First-principles data

With DFT-r2SCAN, we obtain for Rh2CoIn (space group Fm-3m, no. 225) a magnetization of 0.57 T, a magnitude of the spin polarization at the Fermi level of 86 % and an energy change from FM to the most stable non-FM ordering of 13.2 meV per magnetic atom.